In₄GaBSb₆ (space group #8) | PET-OMAD-S (machine-learned potential) | average volume per atom: 30.3 A^3/atom